Calculated properties

4H-SiC in P63mc, C on Si's site next to Mg on Si's site, 4H polytype, charge -1, spin 1/2, on the quasi-cubic site of Si and the quasi-cubic site of Si, about C1 symmetry, nucleus: Si with 4 C at 1.87 to 1.92 Å, 4.29 Å from the atom with the most spin / PBEsol on HSE06 geometries / spin density integrated over the atom's Voronoi cell: 0.014 electrons
cubic diamond (C), substitutional Co dopant (Co(C)), charge -2, spin 3/2, about Td symmetry, nucleus: C with 4 C at 1.49 to 1.56 Å, 2.56 Å from the atom with the most spin, mean of 12 alike / DD-PBE0 on HSE06 geometries / isotropic ¹³C hyperfine coupling constant: 0.48 MHz / dipolar ¹³C hyperfine coupling constant T (A∥ = a_iso + 2T): 0.83 MHz / spin density integrated over the atom's Voronoi cell: 0.014 electrons
amorphous 3:2:1 indium-gallium-zinc oxide, In atom (bonded to 5 O at 2.05 to 2.26 Å), quenched sample no. 8, free of defects / r2SCAN with semicore states (remark: such values missed their lab check, which had only other elements; a learned potential made the glass) / ¹¹⁵In quadrupole coupling C_Q (eQV_zz/h): 148 MHz
B-Nb₂O₅, Gd replacing Nb (Gd(Nb)) / r2SCAN / displacement of Gd from the lattice site in charge state 0: 0.04 Å